First-principles data

According to EV93, Ba2Ir3O8 [C2/m, no. 12] (+2.4% (001) biaxial strain) (remark: doubtful: the average over energy may be far from the value at the Fermi level itself, and can even change the other way) has an average DOS within approximately ±0.4 eV of the Fermi level of 0.475 states/eV per atom. According to RPA@r2SCAN, Hf2CuAs4 [P-4m2] has a formation energy of -0.6 eV per atom. At the r2SCAN level, SrWNiAs2 [I-4m2, no. 119] shows a lowest q = 0 optical phonon frequency ν_opt (minus sign if imaginary) of 82.29 cm⁻¹. According to PET-OMat-S (machine-learned potential), Mn4PtPdNi2 [Cmmm, no. 65] (under 10 GPa) has an atomic volume of 12 A^3/atom. According to LDA, IrCo3 [Pm-3m, no. 221] (in the unit cell of IrPd3) has a magnetization M of 1.5 μ_B/atom. According to PBEsol, NiAg2Sn4 [C2/m, no. 12] has a formation energy of -0.1 eV per atom. At the OFR2 level, RuB (ruthenium monoboride) [P-6m2, no. 187] (+0.8% uniaxial strain parallel to [11-20]) shows an average DOS within approximately ±0.2 eV of the Fermi level of 0.280 states/eV per atom, a Fermi velocity averaged over the Fermi surface of 6.568 10⁵ m/s, an energy relative to the unstrained structure of 0.890 meV/atom and a uniaxial normal stress (compression negative) of 3.582 GPa. According to DD-RSH-CAM, Ag2AsOF5 [Imm2, no. 44] (-1% (001) biaxial strain) has a reflectance at 589 nm of 2.948 %, a n at 589 nm of 1.415, an imaginary refractive index (589 nm) of 0.000, a n at 193 nm of 1.518 and an imaginary refractive index (193 nm) of 0.003. According to PBEsol, LiHg2AlSe4 [I-4, no. 82] has an electron effective mass of 0.12 m_e. According to rVV10, C10H6In2F4N4 [C2/m, no. 12] has a formation energy of -0.3 eV per atom. According to PBEsol, ZnGa4As4S [R3m, no. 160] has an atomic volume of 22 A^3/atom. According to PBEsol, Mn3Pt5 [P2/m, no. 10] has a speed of sound (shear waves, polycrystal) of 2.486 km s⁻¹ and a θ_D^el of 340.9 K. According to mBEEF, PbCdSn2TeSe3 [C2, no. 5] (remark: doubtful: it includes the strain energy of another functional's geometry) has a total-energy difference E − E(ordered Pmmm) of -1.127 meV/atom. At the r2SCAN level, GaAl4NAs4 [Imm2, no. 44] shows an atomic volume of 20 A^3/atom. At the PBEsol level, MgGa2GeN4 [Amm2, no. 38] (remark: doubtful: it relaxed to a cell whose proportions differ from the given one's by over 8%) shows a total-energy difference E − E(ordered I-42m) of 109.8 meV/atom. At the r2SCAN level, InSH [P-6m2, no. 187] shows an atomic volume of 15 A^3/atom. According to HSEsol, BaTeSe2 [P4mm, no. 99] has a calculated E_g of 0.0 eV. At the PBEsol+SOC level, stannite Cu2HgGeS4 [I-42m] (+2% uniaxial strain along [100], other dimensions held) shows an energy relative to the unstrained structure of 2.498 meV/atom and a uniaxial normal stress (compression negative) of 2.043 GPa. At the PBEsol level, UFeAs2 [P4/nmm, no. 129] (+2% uniaxial strain parallel to [100]) shows a calculated E_g of 0.0 eV. According to HSE06+D3, YLuCl2Br4 [C2, no. 5] (+1.5% biaxial strain parallel to (001), zero out-of-plane strain) has a mean nearest-neighbour distance of 2.692 Å, a minimum first-shell distance around Y of 2.649 Å and a distance from yttrium to the furthest atom in its first coordination sphere of 2.804 Å. At the vdW-DF3-opt2 level, IrRh2Pt12 [I4/m, no. 87] (under 20 GPa) shows an average DOS within approximately ±0.4 eV of the Fermi level of 1.434 states/eV per atom. According to r2SCAN, Cs2TiClBr5 [I4mm] has a lattice parameter a of 7.591 Å, a c-axis lattice parameter of 10.77 Å, a theoretical density of 4.007 g/cm³ and a mean nearest-neighbour distance of 2.768 Å. According to PET-OMat-S (machine-learned potential), Rb3SbSeTe3 [R3m, no. 160] (remark: without LO-TO splitting) has a highest optical phonon frequency at Γ of 229 cm⁻¹. According to PBEsol, Bi2Si3O9 [P63/m, no. 176] (under 6 GPa) has an electron effective mass of 1.03 m_e. At the PBEsol level, wolframite-type gallium orthotantalate (+1% (001) biaxial strain) shows an electron effective mass of 0.90 m_e. At the PBE0 level, BePb3S2Se2 [R3m, no. 160] shows a calculated minimum direct energy gap of 2.889 eV. According to TASK, Sr2GeO2Te2 [C2/m, no. 12] has a calculated minimum direct energy gap of 1.353 eV. At the r2SCAN level, Ta6C [P-31m, no. 162] shows a formation energy of -0.1 eV per atom. According to LDA, CdSnTe2 [P4/mmm, no. 123] has an average DOS within approximately ±0.2 eV of the Fermi level of 0.240 states/eV per atom, a Fermi velocity averaged over the Fermi surface of 6.833 10⁵ m/s, a modulus of rigidity (Hill average) of 27.43 GPa, a Young's modulus E in the Hill approximation of 71.09 GPa, an elastic stiffness constant C11 of 93.24 GPa and an elastic stiffness constant C12 of 58.47 GPa. According to vdW-DF-cx, KGaSnS4 [I-4, no. 82] (remark: doubtful: it includes the strain energy of another functional's geometry) has a formation energy of -0.8 eV per atom. According to M06-SX, TiPt2S2Se4 [Cm, no. 8] has a calculated minimum direct energy gap of 1.428 eV. At the HSE06 level, D03 triiron aluminide (-2% (111) biaxial strain) shows a calculated E_g of 0.0 eV. When unstrained Fe3Al (Fm-3m) is measured, the band gap is 0 eV (metallic, no gap).